a-SiO2 with an OH site density of 4.1 sites/nm², inhibitor layer of pyrrole (bound by pyrrole + OH* → C4H4N* + H2O), 1.45 nm² supercell by optB88-vdW//r2SCAN+rVV10 (remark: r2SCAN+rVV10 missed its lab check on layers' densities and losses; one patch of a glass that a learned potential made; the slab has a lower form; this layer may not form) => differential adsorption reaction energy per molecule, 0 → 0.7 molecules/nm² (negative = exothermic) 0.23 eV, differential adsorption reaction energy per molecule, 0.7 → 1.4 molecules/nm² (negative = exothermic) 0.29 eV, differential adsorption reaction energy per molecule, 1.4 → 2.1 molecules/nm² (negative = exothermic) 0.49 eV
bare TiN(100), ordered monolayer of the thiol C10H5F17S (R-SH → RS* + ½ H2, R = 1H,1H,2H,2H-perfluorodecyl) by rev-vdW-DF2 (remark: not checked against measurements; a small difference, which magnifies errors) => reaction energy per additional molecule as coverage goes from 2.80 to 3.20 nm⁻² (negative if favourable) -2.1 eV, reaction energy per additional molecule as coverage goes from 3.20 to 3.74 nm⁻² (negative if favourable) -1.0 eV
clean Mo(110), inhibitor layer of butylphosphonic acid (bound by BuPO3H2 → PC4H10O3* + ½ H2), 1.54 nm² supercell by rev-vdW-DF2//r2SCAN+rVV10 (remark: r2SCAN+rVV10 missed its lab check on layers' densities and losses; its electronic state is in doubt) => differential adsorption reaction energy per molecule, 5.2 → 5.9 molecules/nm² (negative = exothermic) -0.64 eV, differential adsorption reaction energy per molecule, 5.9 → 6.5 molecules/nm² (negative = exothermic) 3.57 eV
clean Cu(111), ordered monolayer of the sulfonic acid C10H5F17O3S (R-SO3H → RSO3* + ½ H2, R = 1H,1H,2H,2H-perfluorodecyl) by optB88-vdW on rev-vdW-DF2 geometries (remark: not checked against measurements; a small difference, which magnifies errors) => reaction energy per additional molecule as coverage goes from 2.60 to 3.04 nm⁻² (negative if favourable) -3.0 eV, reaction energy per additional molecule as coverage goes from 3.04 to 3.64 nm⁻² (negative if favourable) -3.2 eV
OH-covered (0001) face of α-Al2O3 bearing 15.3 bridging OH groups per square nanometre, ordered monolayer of the aminosilane C6H17NSi (O-H* + R-SiMe2(NMe2) → O-SiMe2R* + HNMe2, R = ethyl) by rev-vdW-DF2 (remark: not checked against measurements; a small difference, which magnifies errors) => reaction energy per additional molecule as coverage goes from 2.04 to 2.56 nm⁻² (negative if favourable) -0.6 eV, reaction energy per additional molecule as coverage goes from 2.56 to 3.41 nm⁻² (negative if favourable) 2.7 eV
clean Ag(111), ordered monolayer of the thiol C6H5F9S (R-SH → RS* + ½ H2, R = 1H,1H,2H,2H-perfluorohexyl) by rev-vdW-DF2 (remark: not checked against measurements; without the metal adatoms that real thiolates bind; a small difference, which magnifies errors) => reaction energy per additional molecule as coverage goes from 2.32 to 2.78 nm⁻² (negative if favourable) -1.0 eV, reaction energy per additional molecule as coverage goes from 2.78 to 3.47 nm⁻² (negative if favourable) -1.1 eV
clean Ru(0001), inhibitor layer of benzotriazole (bound by benzotriazole → C6H5N3*), 1.57 nm² supercell by optB88-vdW//r2SCAN+rVV10 (remark: r2SCAN+rVV10 missed its lab check on layers' densities and losses) => differential adsorption reaction energy per molecule, 0 → 0.6 molecules/nm² (negative = exothermic) -3.90 eV, differential adsorption reaction energy per molecule, 0.6 → 1.3 molecules/nm² (negative = exothermic) -3.50 eV, differential adsorption reaction energy per molecule, 1.3 → 1.9 molecules/nm² (negative = exothermic) -3.02 eV, differential adsorption reaction energy per molecule, 1.9 → 2.5 molecules/nm² (negative = exothermic) -2.43 eV
bare (-111)-oriented monoclinic HfO2 surface, ordered monolayer of the alcohol C10H5F17O (R-OH → RO* + H*, R = 1H,1H,2H,2H-perfluorodecyl, H* on a surface anion) by optB88-vdW on rev-vdW-DF2 geometries (remark: not checked against measurements; a small difference, which magnifies errors; at one density or more, protons moved, so the layer isn't quite the equation's product) => reaction energy per additional molecule as coverage goes from 2.29 to 3.44 nm⁻² (negative if favourable) -2.3 eV
clean W(110), inhibitor layer of methanesulfonic acid (bound by MeSO3H → CH3SO3* + ½ H2), 1.48 nm² supercell by optB88-vdW//r2SCAN+rVV10 (remark: r2SCAN+rVV10 missed its lab check on layers' densities and losses) => differential adsorption reaction energy per molecule, 4 → 4.7 molecules/nm² (negative = exothermic) -2.29 eV, differential adsorption reaction energy per molecule, 4.7 → 5.4 molecules/nm² (negative = exothermic) -1.82 eV, differential adsorption reaction energy per molecule, 5.4 → 6.1 molecules/nm² (negative = exothermic) -0.67 eV, differential adsorption reaction energy per molecule, 6.1 → 6.7 molecules/nm² (negative = exothermic) 1.41 eV
a-WO3 with 4.1 OH/nm² (W native oxide model), inhibitor layer of ethanol (bound by EtOH + OH* → C2H5O* + H2O), 1.46 nm² supercell by optB88-vdW//r2SCAN+rVV10 (remark: r2SCAN+rVV10 missed its lab check on layers' densities and losses; one patch of a glass that a learned potential made; this layer may not form) => differential adsorption reaction energy per molecule, 0 → 0.7 molecules/nm² (negative = exothermic) -0.46 eV, differential adsorption reaction energy per molecule, 0.7 → 1.4 molecules/nm² (negative = exothermic) -0.48 eV, differential adsorption reaction energy per molecule, 1.4 → 2 molecules/nm² (negative = exothermic) -0.28 eV, differential adsorption reaction energy per molecule, 2 → 2.7 molecules/nm² (negative = exothermic) -0.25 eV